L10 iron platinum(101) surface, slab: large; RPBE; RPBE ΔE_ads(*F) -0.46 eV